Computed values

| Formula | Space group | Functional | Result | lab value |
|---|---|---|---|---|
| Ag$_2$S (silver sulfide) | No. 166 | r2SCAN+D4 | theoretical density 6.00 g cm⁻³; energy relative to the most stable decomposition products 63 meV/atom | Ag2S (P21/c): density = 7.23 g/cm³ (298 K) |
| PbFCl-type PrOCl | P4/nmm | DFT (r2SCAN) | theoretical density 5.59 g cm⁻³; energy relative to the most stable decomposition products -201 meV/atom | - |
| cubic strontium hafnate | - | DFT-PBE | theoretical density 7.29 g cm⁻³; energy relative to the most stable decomposition products 40 meV/atom; cohesive energy E$_c$ 6.77 eV atom⁻¹ | SrHfO3 (orthorhombic perovskite, Pnma): density = 7.6 g/cm³ |
| CsMn$_2$N$_2$ | No. 139 | DFT (r2SCAN) | theoretical density 5.26 g cm⁻³; cohesive energy E$_c$ 3.79 eV atom⁻¹; DOS at E$_F$ 0.902 per eV per atom | - |